First-principles data

With DFT-r2SCAN, we obtain for LaHf4Zn8 in I4/mmm a volume per atom of 18 Å3/atom.